Computed values

With optB88-vdW, we obtain for tetragonal NiPd4La2Sb3 [P-4m2] a D(E) averaged from about 0.4 eV below to about 0.4 eV above EF of 0.824 states/eV per atom.
Calculations on the (010) surface of RhCu5Al6 [Cmmm] (12.6 Å film) with HSE06 yield a work function Φ of 4.69 eV.
Calculations on K substituting for Rb (8-fold site) in Rb4CdCl6 [R-3c] (1 in 16) with HSE06 yield a substitutional energy of 0.07 eV.
Calculations on Sc substituting for Mg in orthorhombic MgB4 [Pnma] (1/8 substitution) with PET-OMAD-S (machine-learned potential) yield a substitutional energy of -1.52 eV.